DFT results

monoclinic ordered WS₁.₂₅Se₀.₇₅ in Cm, monoclinic, 25% unlike-species pairs, Cm ordering by r2SCAN → computed band gap 0.9 eV
tetragonal Sn₂CaMg₂S₅ in I4/mmm, tetragonal by SevenNet-0 (machine-learned potential) → formation enthalpy -1.1 eV per atom
calcite-type scandium orthoborate, -1% equibiaxial strain in (11-20) by PBE → strain energy 1.959 meV/atom, mean in-plane stress σ_∥ (positive = tensile) -2.931 GPa
W4CS in I-4m2 by AM05 → average volume per atom 14 A^3/atom
Nb3ReS4Se4 in P3m1, -1% biaxial strain in the (0001) plane by r2SCAN+D3(BJ) → cell parameter a 3.340 Å, c 24.76 Å, mass per unit volume 6.308 g cm⁻³, mean nearest-neighbour distance 2.481 Å, shortest Se–neighbor distance in the first coordination shell 2.514 Å, largest Se–ligand distance in the first coordination shell 2.590 Å
orthorhombic ScB₅P₆ in Amm2, orthorhombic by rev-vdW-DF2 → average DOS within approximately ±0.4 eV of the Fermi level 0.240 states/eV per atom
zinc-blende InSb in F-43m, -2% uniaxial strain along [001] by PBE+D3(BJ) → lowest optical-branch frequency at the BZ center (negative for an imaginary mode) 174.3 cm-1
tetragonal RhMnLiF₆ in P4₂nm, tetragonal by PBE+U → formation enthalpy -2.6 eV per atom
rhombohedral ScAlO₃ (scandium orthoaluminate) in R32, rhombohedral, -1.5% equibiaxial strain in (10-10) by PBE → c 13.47 Å, mass per unit volume 3.954 g cm⁻³, mean nearest-neighbour distance 1.947 Å, shortest Sc–neighbor distance in the first coordination shell 2.006 Å, largest Sc–ligand distance in the first coordination shell 2.232 Å, ε_zz (z normal to the (10-10) plane) 1.169 % [experiment: unstrained ScAlO3 (perovskite, Pnma): density 4.28 g/cm³]
orthorhombic Nb₂Se₅ in Cmmm, orthorhombic by PBE (remark: without LO-TO splitting) → highest optical phonon frequency at Γ 232 cm-1
tetragonal Mn₂Sb (dimanganese antimonide) in P4/nmm, tetragonal, [001]–[110] shear strain: +2.25% by revTPSS (remark: not the ground state) → net magnetization 1.8 μ_B/atom [experiment: unstrained Mn2Sb (P4/nmm): saturation moment per atom 0.627 μB (0 K, absolute saturation)]
orthorhombic VTiO₄ in Pnc2, orthorhombic, [001] axis strained uniaxially by -3% by LDA → net magnetization 0.2 μ_B/atom
trigonal ordered Sn₀.₂Si₀.₈C in P3m1, trigonal by GFN1-xTB (tight binding) → lowest optical-branch frequency at the BZ center (negative for an imaginary mode) 87.95 cm-1
orthorhombic Al₂GaBN₄ in Pmm2, orthorhombic, 8 GPa by rev-vdW-DF2 → harmonic mean of the directional hole effective masses 1.111 m0
TiSiC2 in P63mc by PBE → electron effective mass m* 0.69 m0
tetragonal Al₂BiLaO₆ in I-42m, tetragonal by HSE06@PBE → computed band gap 3.9 eV